Computed values

DFT-PBEsol gives Ga₄NP₂As [Pm] a cell volume per atom of 18.2 Å^3/atom.